Computed values

[DFT (r2SCAN)] intermetallic Ta2Pd (Fmmm): permittivity at 633 nm (ε1) = -3.2, permittivity at 633 nm (ε2) = 27
[DFT (r2SCAN)] intermetallic Sc8CoAu2 (C2/m): shear modulus = 40.3 GPa, Young's modulus = 103 GPa, Poisson ratio = 0.28, density = 5.87 g/cm³, hydrostatic bulk modulus = 76.2 GPa, universal anisotropy index = 0.39